| Compound | Symmetry | Method | Result |
|---|---|---|---|
| Sc8Ga2Ge | C2/m, No. 12 | r²SCAN | nearest neighbours (Sc–Ga) 2.77 Å; nearest neighbours (Sc–Ge) 2.78 Å |
| BaMgZn | C2/m, No. 12 | r²SCAN | nearest neighbours (Zn–Zn) 2.60 Å; nearest neighbours (Mg–Zn) 2.74 Å; nearest neighbours (Ba–Zn) 3.36 Å |
| CsAgTc2O8 | C2/m, No. 12 | r²SCAN | nearest neighbours (Tc–O) 1.71 Å; nearest neighbours (Ag–O) 2.40 Å; nearest neighbours (Cs–O) 3.00 Å |
| Rb3LiPu2O9 | P-3m1, No. 164 | r²SCAN | nearest neighbours (Pu–O) 1.92 Å; nearest neighbours (Li–O) 2.35 Å; nearest neighbours (Rb–O) 2.98 Å |
| Zn4Al3 | C2/m, No. 12 | r²SCAN | nearest neighbours (Zn–Al) 2.58 Å; nearest neighbours (Zn–Zn) 2.61 Å |
| VMnPd2 | P4/mmm | r²SCAN | nearest neighbours (Mn–Pd) 2.72 Å; nearest neighbours (V–Pd) 2.72 Å |
| Tl2RuBr2Cl4 | C2/m, No. 12 | r2SCAN+rVV10 | nearest neighbours (Ru–Cl) 2.32 Å; nearest neighbours (Ru–Br) 2.50 Å; nearest neighbours (Tl–Cl) 3.30 Å |
| SrCrF6 | C2/m, No. 12 | r2SCAN+U | nearest neighbours (Cr–F) 1.81 Å; nearest neighbours (Sr–F) 2.62 Å |
| MgInGe | P-62m, No. 189 | r²SCAN | nearest neighbours (Mg–Ge) 2.74 Å; nearest neighbours (In–Ge) 3.00 Å |
| Pd20Ag3P6 | Fm-3m, No. 225 | r²SCAN | nearest neighbours (Pd–P) 2.36 Å; nearest neighbours (Pd–Ag) 2.79 Å |
| La2(SeO3)3 | P-1, No. 2 | r²SCAN | nearest neighbours (Se–O) 1.66 Å; nearest neighbours (La–O) 2.41 Å |
| InTeCl | P21/c, No. 14 | r2SCAN+rVV10 | nearest neighbours (In–Cl) 2.41 Å; nearest neighbours (In–Te) 2.78 Å |